Simulation summary

Crystal & Functional & Remark & ΦBn [eV] & ΦBp [eV] \\
\hline
film of dysprosium dihydride (111) [Fm-3m] on strontium orthovanadate (0001) [R-3m] & r2SCAN+rVV10 with HSE06 band edges & this method failed a lab check: a barrier's change between two metals on one substrate; 4f levels left out & 0.52 & 4.71 \\
silicon(110) covered by trivanadium silicide, with segregated Al & r2SCAN with HSE06 band edges & this method failed its lab check & 0.42 & 0.70 \\